DFT results

According to HSE06 on r²SCAN geometries, an O atom (bonded to 2 In, 1 Ga and 1 Zn; to 1 In, 1 Ga and 1 Zn without the defect; 3.79 Å from the defect) at an O vacancy (charge +2; the missing O was bonded to 1 In, 1 Ga and 1 Zn; nearest metals Zn at 2.2 Å, Ga at 3.0 Å, Zn at 3.4 Å, In at 3.4 Å and Zn at 3.4 Å) in low-density amorphous InGaZnO4 (5.24 g/cm³) (remark: such values missed their lab check; a learned potential made the glass; the structure isn't a minimum in HSE06; includes a lasting rearrangement of the glass) has a ¹⁷O QCC (C_Q) of 3.32 MHz.